According to r2SCAN, Hf_i in amorphous Ti35Al15N50 (inserted into the largest voids, then relaxed, average over sites) (remark: this method missed its lab check; a learned potential made the glass; other atoms move most in some hops; an estimate, as the glass settled further at some sites; single hops understate the barrier to diffusion) has a transition-state solution energy for the easiest hop, relative to bulk hafnium of 1.05 eV. At the r2SCAN level, In_i in amorphous W50Si20N30 (inserted into the largest voids, then relaxed, average over sites) (remark: this method missed its lab check; a learned potential made the glass; an estimate, as the glass settled further at some sites; the glass settled further at some sites; other atoms move most in some hops; single hops understate the barrier to diffusion) shows a transition-state solution energy for the easiest hop, relative to bulk indium of 3.18 eV. At the RPBE on r2SCAN geometries level, B_i in amorphous Ta36Si14N50 (inserted into the largest voids, then relaxed, average over sites) (remark: the same calculation in r2SCAN missed its lab check; a learned potential made the glass; the glass settled further at some sites; an estimate, as the glass settled further at some sites; single hops understate the barrier to diffusion) shows a transition-state solution energy for the easiest hop, relative to bulk boron of 1.46 eV. According to r2SCAN, Pd_i in amorphous WN (inserted into the largest voids, then relaxed, average over sites) (remark: this method missed its lab check; a learned potential made the glass; an estimate, as the glass settled further at some sites; the glass settled further at some sites; other atoms move most in some hops; single hops understate the barrier to diffusion) has a transition-state solution energy for the easiest hop, relative to bulk palladium of 2.41 eV.